Computed values

At the PBE+D3(BJ) level, InGa3NAs3 (space group Pmm2) shows a calculated band-gap energy of 0.0 eV.
According to HSEsol, the (010) surface of Sn2Sb2Te5 (space group Cm) (6.2 Å film) has a calculated band-gap energy of 0.8 eV.
At the vdW-DF-C09 level, a (11-20)-oriented MoHfN2 surface (space group P-6m2, #187) (4.5 Å film) shows a calculated band-gap energy of 0.0 eV.
At the hybrid DFT (HSE06) level, the (110) surface of β-Zn2V2O7 (space group C2/m) (10.1 Å film) shows a calculated band-gap energy of 3.8 eV.